Computed values

Q: What does r²SCAN + SOC give for InWO4Cl in C2/m?
A: The valence spin splitting is 0.00 meV, the valence spin splitting coefficient α is 0.00 eV Å, the conduction spin splitting is 0.00 meV and the conduction spin splitting coefficient α is 0.00 eV Å.

Q: What does r²SCAN + SOC give for tetragonal Ti2La2O5S2 in No. 139?
A: The valence spin splitting is 0.00 meV, the valence spin splitting coefficient α is 0.00 eV Å, the conduction spin splitting is 0.00 meV and the conduction spin splitting coefficient α is 0.00 eV Å.

Task: estimate the r²SCAN + SOC result for tetragonal Zn4KAs2P in No. 123.
Answer: valence spin splitting 0.00 meV, valence spin splitting coefficient α 0.00 eV Å, conduction spin splitting 0.00 meV and conduction spin splitting coefficient α 0.00 eV Å

Q: What does r²SCAN + SOC give for rhombohedral HgFr4P2 in No. 166?
A: The valence spin splitting is 0.00 meV, the valence spin splitting coefficient α is 0.00 eV Å, the conduction spin splitting is 0.00 meV and the conduction spin splitting coefficient α is 0.00 eV Å.